DFT results

- Ca4Nb2O9 (P63/m): HSE06 volume 14 A^3/atom
- Fe5Tl (P4/mmm): PET-OMat-S (machine-learned potential) volume 14 A^3/atom